Simulation summary

Ca₂Pb₄TeSe₃S₂ (space group Pmm2, No. 25) was studied in DFT-LDA (remark: doubtful: it includes the strain energy of another functional's geometry), where its formation energy referenced to the Pmmm phases of Ca₂Pb₄Te₃Se₃ and Ca₂Pb₄Se₃S₃ equals -0.400 meV/atom.